## matlockite-type YOCl, +3% (001) biaxial strain, out-of-plane dimension fixed
DFT-PBEsol results
remark: without LO-TO splitting
highest optical phonon frequency at Γ: 477 cm-1

## LiMg2 in P63/mmc, +2% uniaxial strain along [0001], other dimensions held
MEAM (force field) results
strain energy E$_s$: 1.018 meV per atom
tension-positive uniaxial stress: 0.714 GPa

## monoclinic ordered Sc$_{0.5}$Ga$_{0.5}$N in No. 8, -2.25% (001) biaxial strain, out-of-plane dimension fixed
PET-OMat-S (machine-learned potential) results
strain energy E$_s$: 13.73 meV per atom
average in-plane normal stress (+ tensile, − compressive): -7.764 GPa

## Hf2TiNiSi4 in Pm, +5.4% shear strain between [100] and [010]
TPSS results
density of states within about 0.2 eV of the Fermi energy: 0.550 states/eV per atom

## tetragonal ZnCuO$_2$ in No. 123
SevenNet-l3i5 (machine-learned potential) results
second-order elastic constant C$_{11}$: 343.4 GPa
second-order elastic constant C$_{12}$: 221.5 GPa
second-order elastic constant C$_{13}$: 26.83 GPa
second-order elastic constant C$_{33}$: 202.8 GPa
second-order elastic constant C$_{44}$: -18.77 GPa

## tetragonal PbBi in No. 123
PW91 results
density of states within about 0.2 eV of the Fermi energy: 0.518 states/eV per atom
average electron speed at the Fermi level: 11.25 10⁵ m/s

## rhombohedral ScSb$_2$FeO$_6$ in No. 160
DFT-PBEsol results
remark: doubtful
electron effective mass m*: 2.93 m_0

## YBO3 in Pm-3m
MACE-MPA-0 (machine-learned potential) results
remark: without LO-TO splitting
highest optical phonon frequency at Γ: 606 cm-1

## trigonal PbCdSSe in No. 156
DFT-r2SCAN results
reciprocal of the direction-averaged inverse hole effective mass: 0.540 m_0

## monoclinic Ag$_4$CuNiSn$_2$ in No. 6, -3.6% equibiaxial strain in (010)
DFT-PBEsol results
density of states within about 0.2 eV of the Fermi energy: 0.384 states/eV per atom
strain energy E$_s$: 23.03 meV per atom
average in-plane normal stress (+ tensile, − compressive): -6.468 GPa

## orthorhombic InBNSb in No. 25
DFT-PBEsol results
formation energy per atom: -0.02 eV atom⁻¹

## Al12Sb3PAs8 in Cm
DFT-PBE results
atomic volume: 24.8 Å³/atom

## trigonal ordered AlP$_{0.5}$As$_{0.5}$ in No. 156
DFT (LDA) results
second-order elastic constant C$_{13}$: 43.81 GPa
second-order elastic constant C$_{33}$: 159.8 GPa
second-order elastic constant C$_{44}$: 38.85 GPa
VRH Poisson's ratio: 0.273
Vickers hardness predicted by an empirical model: 6.674 GPa
longitudinal wave velocity of the polycrystalline aggregate: 6.712 km s⁻¹

## diamond-cubic Ge in Fd-3m
revTPSS results
calculated energy band gap: 0.34 eV

## monoclinic ordered GaP$_{0.125}$As$_{0.875}$ in No. 6
PET-OMAD-S (machine-learned potential) results
atomic volume: 22.4 Å³/atom

## orthorhombic VNbO$_4$ in No. 65
DFT-PBEsol results
atomic volume: 10.8 Å³/atom